DFT results

## Ba2SiO4 (space group P21/m), (010) surface, 11.4 Å film
GGA-PBEsol results
ionization potential (IP): 5.33 eV

## K2VCl3F (space group Immm), (010) surface, 12.2 Å film
HSE06 hybrid DFT results
remark: not the ground state
ionization potential (IP): 4.30 eV

## Cd2Zn3STe4 (space group R3m), (11-20) surface, 6.5 Å film
r2SCAN+rVV10 results
ionization potential (IP): 5.63 eV

## K3InBr4 (space group I4/mmm), (100) surface, 6.5 Å film
r2SCAN meta-GGA results
ionization potential (IP): 4.83 eV